[r2SCAN+rVV10] RuP2 in Pnnm, on the lattice of RuAs2: bulk elastic modulus = 95 GPa
[SevenNet-l3i5 (machine-learned potential)] ZrNi3 in Pm-3m: bulk elastic modulus = 194 GPa